- Cd4Zn3S6Se (R3m), at 4 GPa: MACE-MPA-0 (machine-learned potential) minimum optical phonon frequency ω_min at the Γ point (imaginary modes negative) 19.55 cm-1
- ω-Ti, -0.75% uniaxial strain along [0001]: GFN1-xTB (tight binding) E(ε) − E(0) 0.261 meV per atom, axial stress under uniaxial loading (tensile positive) -1.611 GPa